An O atom (bonded to 1 Ga and 2 Zn at 1.79 to 1.96 Å) in amorphous InGaZnO4 generated with a cooling rate of 270 K/ps (defect-free, melt-quenched sample 7) was studied in r²SCAN with semicore states (remark: such values missed their lab check; a learned potential made the glass), where its ¹⁷O quadrupole coupling constant (C_Q) equals 5.54 MHz.